- low-density amorphous InGaZnO4 (5.24 g/cm³), In atom (neighbours O at 2.06, 2.08, 2.09, 2.17 and 2.28 Å; nearest metal Zn at 3.12 Å; 6.07 Å from the defect) at an O vacancy holding one H (charge 0; as H on metal; the missing O was bonded to 2 In and 1 Ga; nearest metals Ga at 1.9 Å, In at 2.3 Å, In at 2.4 Å, In at 2.9 Å and Ga at 3.2 Å): HSE06 on r2SCAN geometries (remark: a learned potential made the glass; this form is never the stable one in HSE06) net s spin on the atom (in its PAW sphere) 0.004 electrons, net p spin on the atom (in its PAW sphere) 0.001 electrons, net d spin on the atom (in its PAW sphere) 0.000 electrons
- amorphous Ga-Zn oxide (Ga:Zn = 1:2), O atom (neighbours Ga at 1.93 Å (which has 3 O), Zn at 2.02 Å (4 O), Zn at 2.02 Å (4 O), Zn at 2.04 Å (4 O); 2.87 Å from the defect) at an O vacancy holding one H (charge 0; as H on metal; the missing O was bonded to 2 Ga and 1 Zn; nearest metals Zn at 1.7 Å, Ga at 2.1 Å, Ga at 2.1 Å, Ga at 3.4 Å and Zn at 3.4 Å): HSE06 on r2SCAN geometries (remark: a learned potential made the glass; it may ionize in a larger cell; this form is never the stable one in HSE06) net s spin on the atom (in its PAW sphere) 0.010 electrons, net p spin on the atom (in its PAW sphere) 0.057 electrons
- a-Ga-Zn-O (cation ratio Ga:Zn = 5:1), Ga atom (neighbours O at 1.88, 1.92, 2.00, 2.01 and 2.03 Å; nearest metal Ga at 2.85 Å; 4.36 Å from the defect) at an O vacancy with two H 2.3 and 2.4 Å away (charge +1; as H2; the missing O was bonded to 3 Ga; the metals nearest to the vacant site are Ga at 1.7 Å, Ga at 2.6 Å, Ga at 2.8 Å, Ga at 2.9 Å and Ga at 3.4 Å): r2SCAN meta-GGA (remark: a learned potential made the glass; this form is never the stable one in HSE06) net s spin on the atom (in its PAW sphere) 0.004 electrons, net p spin on the atom (in its PAW sphere) 0.003 electrons, net d spin on the atom (in its PAW sphere) 0.001 electrons
- amorphous In-Ga-Zn-O (In:Ga:Zn = 1:3:6), H atom (neighbours Ga at 1.55 Å (which has 3 O); nearest O at 2.40 and 2.58 Å) at an O vacancy holding one H (charge 0; as H on metal; the missing O was bonded to 2 Ga and 1 Zn; nearest metals Ga at 1.7 Å, Zn at 2.0 Å, Ga at 2.3 Å, Zn at 3.2 Å and Ga at 3.3 Å): r2SCAN meta-GGA (remark: a learned potential made the glass; this form is never the stable one in HSE06) net s spin on the atom (in its PAW sphere) 0.001 electrons